DFT results

Q: What does DFT-r2SCAN give for AsCdNa(010) surface in Pnma, orthorhombic (8.9 Å film)?
A: The mean nearest-neighbour (NN) spacing is 2.759 Å, the separation of the film's two opposite outermost atomic planes is 6.918 Å and the minimum nearest-neighbour distance is 2.609 Å.

Q: What does DFT-r2SCAN give for Co4Ni3Pd(010) surface in C2/m, monoclinic (5.0 Å film)?
A: The mean nearest-neighbour (NN) spacing is 2.384 Å, the separation of the film's two opposite outermost atomic planes is 3.830 Å and the minimum nearest-neighbour distance is 2.346 Å.

Q: What does DFT-r2SCAN give for GeNi4Si3(100) surface in Pmn21, orthorhombic (8.3 Å film)?
A: The mean nearest-neighbour (NN) spacing is 2.253 Å, the separation of the film's two opposite outermost atomic planes is 6.953 Å and the minimum nearest-neighbour distance is 2.206 Å.

Task: estimate the DFT-r2SCAN result for the (11-20) surface of Ti4RuAlN2 in P-6m2 (5.9 Å film).
Answer: mean nearest-neighbour (NN) spacing 2.150 Å, separation of the film's two opposite outermost atomic planes 4.353 Å and minimum nearest-neighbour distance 1.914 Å

Task: estimate the DFT-r2SCAN result for LaMg5Y2(100) surface in I4/mmm, tetragonal (10.6 Å film).
Answer: mean nearest-neighbour (NN) spacing 3.197 Å, separation of the film's two opposite outermost atomic planes 8.238 Å and minimum nearest-neighbour distance 3.116 Å

Task: estimate the DFT-r2SCAN result for Ag5InSr(100) surface in I-4m2, tetragonal (3.6 Å film).
Answer: mean nearest-neighbour (NN) spacing 2.838 Å, separation of the film's two opposite outermost atomic planes 2.737 Å and minimum nearest-neighbour distance 2.737 Å

Q: What does DFT-HSE06 give for Ca2MgO3(001) surface in Immm, orthorhombic (19.5 Å film)?
A: The mean nearest-neighbour (NN) spacing is 2.218 Å, the separation of the film's two opposite outermost atomic planes is 17.75 Å and the minimum nearest-neighbour distance is 2.078 Å.

Q: What does DFT-HSE06 give for CdSe5Sn4(110) surface in I4/m, tetragonal (13.2 Å film)?
A: The mean nearest-neighbour (NN) spacing is 2.723 Å, the separation of the film's two opposite outermost atomic planes is 11.45 Å and the minimum nearest-neighbour distance is 2.637 Å.

Q: What does DFT-r2SCAN give for SrZn3(100) surface in Pmmn, orthorhombic (4.3 Å film)?
A: The mean nearest-neighbour (NN) spacing is 2.717 Å, the separation of the film's two opposite outermost atomic planes is 2.127 Å and the minimum nearest-neighbour distance is 2.521 Å.

Q: What does DFT-HSE06 give for KLaNaNbO5(100) surface in P4/nmm, tetragonal (11.5 Å film)?
A: The mean nearest-neighbour (NN) spacing is 2.086 Å, the separation of the film's two opposite outermost atomic planes is 12.43 Å and the minimum nearest-neighbour distance is 1.804 Å.

Task: estimate the DFT-r2SCAN result for Rh4Sc(110) surface in I4/m, tetragonal (4.3 Å film).
Answer: mean nearest-neighbour (NN) spacing 2.565 Å, separation of the film's two opposite outermost atomic planes 2.535 Å and minimum nearest-neighbour distance 2.535 Å

Q: What does DFT-PBEsol give for the (100) surface of Fe2PdNi2 in P4/mbm (13.5 Å film)?
A: The mean nearest-neighbour (NN) spacing is 2.412 Å, the separation of the film's two opposite outermost atomic planes is 12.14 Å and the minimum nearest-neighbour distance is 2.342 Å.